First-principles data

orthorhombic F2 K1 N3 P2 (space group Pnc2, No. 30), gap: HSE06, wavelength: 589, thickness: 500 / r²SCAN with independent particles and HSE06's gap, at 589 nm / sub-direct-gap refractive index n(589 nm) 1.71 / optical birefringence at λ = 589 nm (provided ħω is below the direct bandgap) 0.156
tetragonal zinc squarate (space group I-4, No. 82), gap: HSE06, wavelength: 589, thickness: 500 / r²SCAN with independent particles and HSE06's gap, at 589 nm / sub-direct-gap refractive index n(589 nm) 1.93 / optical birefringence at λ = 589 nm (provided ħω is below the direct bandgap) 0.618
monoclinic Ba3 Ca1 Mo1 O7 (space group P21/m, No. 11), gap: G0W0, wavelength: 589, thickness: 500 / r²SCAN with independent particles and G0W0's gap, at 589 nm / sub-direct-gap refractive index n(589 nm) 2.11 / optical birefringence at λ = 589 nm (provided ħω is below the direct bandgap) 0.027
rhombohedral Br3 Cl3 Hg2 Pb1 (space group R3, No. 146), gap: HSE06, wavelength: 589, thickness: 500 / r²SCAN+rVV10 with independent particles and HSE06's gap, at 589 nm / sub-direct-gap refractive index n(589 nm) 2.38 / optical birefringence at λ = 589 nm (provided ħω is below the direct bandgap) 0.055
monoclinic lead thiocyanate (space group C2/c, No. 15), gap: own, wavelength: 589, thickness: 500 / r²SCAN with independent particles and r²SCAN's gap, at 589 nm / sub-direct-gap refractive index n(589 nm) 2.56 / optical birefringence at λ = 589 nm (provided ħω is below the direct bandgap) 0.841
hexagonal actinium chloride (space group P63/m, No. 176), gap: HSE06, wavelength: 589, thickness: 500 / r²SCAN+rVV10 with independent particles and HSE06's gap, at 589 nm / sub-direct-gap refractive index n(589 nm) 1.86 / optical birefringence at λ = 589 nm (provided ħω is below the direct bandgap) 0.030
rhombohedral K3 S1 Sb1 Se3 (space group R3c, No. 161), gap: HSE06, wavelength: 589, thickness: 500 / r²SCAN+rVV10 with independent particles and HSE06's gap, at 589 nm / sub-direct-gap refractive index n(589 nm) 2.29 / optical birefringence at λ = 589 nm (provided ħω is below the direct bandgap) 0.099
monoclinic F12 Hg3 K2 Sn2 (space group C2/m, No. 12), gap: HSE06, wavelength: 589, thickness: 500 / r²SCAN with independent particles and HSE06's gap, at 589 nm / sub-direct-gap refractive index n(589 nm) 1.89 / optical birefringence at λ = 589 nm (provided ħω is below the direct bandgap) 0.594
orthorhombic H3 Li2 Na1 (space group Immm, No. 71), gap: HSE06, wavelength: 589, thickness: 500 / r²SCAN with independent particles and HSE06's gap, at 589 nm / sub-direct-gap refractive index n(589 nm) 1.82 / optical birefringence at λ = 589 nm (provided ħω is below the direct bandgap) 0.033
orthorhombic germanium disulfide (space group Pnma, No. 62), gap: HSE06, wavelength: 589, thickness: 500 / r²SCAN with independent particles and HSE06's gap, at 589 nm / sub-direct-gap refractive index n(589 nm) 2.43 / optical birefringence at λ = 589 nm (provided ħω is below the direct bandgap) 0.037
cubic Cd1 Mg1 O2 (space group Fd-3m, No. 227), gap: HSE06, wavelength: 589, thickness: 500 / r²SCAN with independent particles and HSE06's gap, at 589 nm / sub-direct-gap refractive index n(589 nm) 2.03 / optical birefringence at λ = 589 nm (provided ħω is below the direct bandgap) 0.000
rhombohedral Hf1 N1 O2 Y1 (space group R3m, No. 160), gap: HSE06, wavelength: 589, thickness: 500 / r²SCAN+rVV10 with independent particles and HSE06's gap, at 589 nm / sub-direct-gap refractive index n(589 nm) 2.22 / optical birefringence at λ = 589 nm (provided ħω is below the direct bandgap) 0.130